Computed values

Within PBE, trigonal Co5Ag6Cu (P3m1) (-3.6% isotropic strain within the (10-10) plane) (remark: doubtful) is found to have an energy relative to the unstrained cell of 26.83 meV/atom. Within PBE+D3(BJ), monoclinic Bi2Sb2Se3Te3 (Cm) (-2% axial strain in the [010] direction) is found to have an energy relative to the unstrained cell of 2.139 meV/atom and a uniaxial stress, positive in tension of -1.149 GPa.